DFT results

Compound & Symmetry & Method & Remark & net magnetic moment μ [μ_B/atom] \\
\hline
ThCuSn & I4$_1$md & DFT (PBE) & - & 0.0 \\
BaYCu$_2$O$_5$ & Cmcm & r2SCAN meta-GGA & - & 0.0 \\
tetragonal As1 Br1 Cd2 & P-4m2, no. 115 & r2SCAN meta-GGA & - & 0.0 \\
FeSc$_2$CrN$_4$ & C2 & HSE06+D3 & - & 0.0 \\
KLi$_3$I$_4$ & I$\bar{4}$2m & r2SCAN meta-GGA & - & 0.0 \\
Na$_2$ThS$_3$ & P$\bar{3}$m1 & r2SCAN+rVV10 & - & 0.0 \\
orthorhombic Ag1 Cs2 Nb1 Se4 & Fddd, no. 70 & r2SCAN meta-GGA & - & 0.0 \\
BaZnSb & Immm & r2SCAN meta-GGA & - & 0.0 \\
TlPd$_2$Se$_3$ & P$\bar{3}$m1 & DFT (PBE) & - & 0.0 \\
CsVSe$_2$ & P$\bar{1}$ & r2SCAN+rVV10 & - & 0.0 \\
Li$_2$AgTaO$_4$ & P2/c & r2SCAN meta-GGA & - & 0.0 \\
Cs2RbMnCl6 & P21/c & r2SCAN+rVV10 & the magnetic order is undecided & 0.4 \\